With ωB97M-V//ωB97X-D3(BJ), we obtain for the gas-phase reaction MoO2Br2 + SiCl(OSiH3)3 → MoO(OSi(OSiH3)3)Br2Cl (second reactant: a molecular model of a chloride; surface modeled: silica) (remark: another of the model's groups binds in the highest saddle, which may lie too low) a transmission coefficient κ (Eckart tunneling, highest TS, 100 °C) of 1, a transmission coefficient κ (Eckart tunneling, highest TS, 200 °C) of 1, a transmission coefficient κ (Eckart tunneling, highest TS, 300 °C) of 1 and a transmission coefficient κ (Eckart tunneling, highest TS, 400 °C) of 1.

With ωB97M-V//ωB97X-D3(BJ), we obtain for the gas-phase reaction Si(CH3)3(NHSi(CH3)3) + HOSiH2OSiH2OH → Si(CH3)3(OSiH2OSiH2OH) + Si(CH3)3(NH2) (second reactant: a molecular model of a pair of neighbouring silanols; surface modeled: silica) a transmission coefficient κ (Eckart tunneling, highest TS, 100 °C) of 1, a transmission coefficient κ (Eckart tunneling, highest TS, 200 °C) of 1, a transmission coefficient κ (Eckart tunneling, highest TS, 300 °C) of 1 and a transmission coefficient κ (Eckart tunneling, highest TS, 400 °C) of 1.

With ωB97M-V//ωB97X-D3(BJ), we obtain for the homogeneous gas-phase protolytic reaction between ZrCl4 and HI producing ZrCl3I and HCl a transmission coefficient κ (Eckart tunneling, highest TS, 100 °C) of 1.2, a transmission coefficient κ (Eckart tunneling, highest TS, 200 °C) of 1.1, a transmission coefficient κ (Eckart tunneling, highest TS, 300 °C) of 1.1 and a transmission coefficient κ (Eckart tunneling, highest TS, 400 °C) of 1.

With ωB97M-V//ωB97X-D3(BJ), we obtain for the gas-phase silylation MoO2F2 + SiHCl3 → MoO2(SiCl3)F + HF a transmission coefficient κ (Eckart tunneling, highest TS, 100 °C) of 2.2, a transmission coefficient κ (Eckart tunneling, highest TS, 200 °C) of 1.6, a transmission coefficient κ (Eckart tunneling, highest TS, 300 °C) of 1.4 and a transmission coefficient κ (Eckart tunneling, highest TS, 400 °C) of 1.3.

With ωB97M-V//ωB97X-D3(BJ), we obtain for the gas-phase ligand exchange Ti(N(CH3)2)4 + Al(CH3)3 → Ti(N(CH3)2)3(CH3) + Al(N(CH3)2)(CH3)2 a transmission coefficient κ (Eckart tunneling, highest TS, 100 °C) of 1, a transmission coefficient κ (Eckart tunneling, highest TS, 200 °C) of 1, a transmission coefficient κ (Eckart tunneling, highest TS, 300 °C) of 1 and a transmission coefficient κ (Eckart tunneling, highest TS, 400 °C) of 1.

With ωB97M-V//ωB97X-D3(BJ), we obtain for the abstraction reaction BCl3 + CH3 → BCl2 + CH3Cl in the gas phase a transmission coefficient κ (Eckart tunneling, highest TS, 100 °C) of 1, a transmission coefficient κ (Eckart tunneling, highest TS, 200 °C) of 1, a transmission coefficient κ (Eckart tunneling, highest TS, 300 °C) of 1 and a transmission coefficient κ (Eckart tunneling, highest TS, 400 °C) of 1.

With ωB97M-V//ωB97X-D3(BJ), we obtain for the formation of RuO2(OH)2 from RuO4 and H2 via gas-phase addition a transmission coefficient κ (Eckart tunneling, highest TS, 100 °C) of 2.1, a transmission coefficient κ (Eckart tunneling, highest TS, 200 °C) of 1.6, a transmission coefficient κ (Eckart tunneling, highest TS, 300 °C) of 1.3 and a transmission coefficient κ (Eckart tunneling, highest TS, 400 °C) of 1.2.

Calculations on the homogeneous gas reaction in which Al(CH3)3 and Si2H6 swap ligands to yield AlH(CH3)2 and CH3SiH2SiH3 with ωB97M-V//ωB97X-D3(BJ) yield a transmission coefficient κ (Eckart tunneling, highest TS, 100 °C) of 1.1, a transmission coefficient κ (Eckart tunneling, highest TS, 200 °C) of 1, a transmission coefficient κ (Eckart tunneling, highest TS, 300 °C) of 1 and a transmission coefficient κ (Eckart tunneling, highest TS, 400 °C) of 1.

Calculations on the gas-phase protolysis MoOCl4 + (CH3)3CNH2 → MoO((CH3)3CNH)Cl3 + HCl with ωB97M-V//ωB97X-D3(BJ) yield a transmission coefficient κ (Eckart tunneling, highest TS, 100 °C) of 1.3, a transmission coefficient κ (Eckart tunneling, highest TS, 200 °C) of 1.2, a transmission coefficient κ (Eckart tunneling, highest TS, 300 °C) of 1.1 and a transmission coefficient κ (Eckart tunneling, highest TS, 400 °C) of 1.1.

Calculations on the vapor-phase oxidative addition (OA) step Pt(CH3)2(CO) + NH3 → PtH(CH3)2(NH2)(CO) with ωB97M-V//ωB97X-D3(BJ) yield a transmission coefficient κ (Eckart tunneling, highest TS, 100 °C) of 1.3, a transmission coefficient κ (Eckart tunneling, highest TS, 200 °C) of 1.2, a transmission coefficient κ (Eckart tunneling, highest TS, 300 °C) of 1.1 and a transmission coefficient κ (Eckart tunneling, highest TS, 400 °C) of 1.1.

With ωB97M-V//ωB97X-D3(BJ), we obtain for the gas-phase reaction MoO2Br2 + cyclo[NHSiH2NHSiH2] → MoO(cyclo[NSiH2NHSiH2])(OH)Br2 (second reactant: a molecular model of a silazane ring of two Si; surface modeled: silicon nitride) a transmission coefficient κ (Eckart tunneling, highest TS, 100 °C) of 3.3, a transmission coefficient κ (Eckart tunneling, highest TS, 200 °C) of 2, a transmission coefficient κ (Eckart tunneling, highest TS, 300 °C) of 1.6 and a transmission coefficient κ (Eckart tunneling, highest TS, 400 °C) of 1.4.

With ωB97M-V//ωB97X-D3(BJ), we obtain for the gas-phase protolysis Rh(C2H4)2Cp + HI → Rh(C2H4)2I + CpH a transmission coefficient κ (Eckart tunneling, highest TS, 100 °C) of 1.1, a transmission coefficient κ (Eckart tunneling, highest TS, 200 °C) of 1, a transmission coefficient κ (Eckart tunneling, highest TS, 300 °C) of 1 and a transmission coefficient κ (Eckart tunneling, highest TS, 400 °C) of 1.

With ωB97M-V//ωB97X-D3(BJ), we obtain for the gas-phase addition WO2Cl2 + SiH4 → WH(O)(SiH3O)Cl2 a transmission coefficient κ (Eckart tunneling, highest TS, 100 °C) of 1.1, a transmission coefficient κ (Eckart tunneling, highest TS, 200 °C) of 1, a transmission coefficient κ (Eckart tunneling, highest TS, 300 °C) of 1 and a transmission coefficient κ (Eckart tunneling, highest TS, 400 °C) of 1.

Calculations on the gas-phase abstraction pathway from TiI4 + H to TiI3 + HI with ωB97M-V//ωB97X-D3(BJ) yield a transmission coefficient κ (Eckart tunneling, highest TS, 100 °C) of 1, a transmission coefficient κ (Eckart tunneling, highest TS, 200 °C) of 1, a transmission coefficient κ (Eckart tunneling, highest TS, 300 °C) of 1 and a transmission coefficient κ (Eckart tunneling, highest TS, 400 °C) of 1.

With ωB97M-V//ωB97X-D3(BJ), we obtain for the gas-phase ligand exchange Rh(C2H4)2(acac) + AlH3 → RhH(C2H4)2 + AlH2(acac) (acac: acetylacetonate) a transmission coefficient κ (Eckart tunneling, highest TS, 100 °C) of 1, a transmission coefficient κ (Eckart tunneling, highest TS, 200 °C) of 1, a transmission coefficient κ (Eckart tunneling, highest TS, 300 °C) of 1 and a transmission coefficient κ (Eckart tunneling, highest TS, 400 °C) of 1.

Calculations on the gas-phase reaction C6H5NH2 + SiH(OSiH3)3 → H2 + Si(OSiH3)3(NHC6H5) (second reactant: a molecular model of a hydride; surface modeled: silica) with ωB97M-V//ωB97X-D3(BJ) yield a transmission coefficient κ (Eckart tunneling, highest TS, 100 °C) of 1.6, a transmission coefficient κ (Eckart tunneling, highest TS, 200 °C) of 1.3, a transmission coefficient κ (Eckart tunneling, highest TS, 300 °C) of 1.2 and a transmission coefficient κ (Eckart tunneling, highest TS, 400 °C) of 1.2.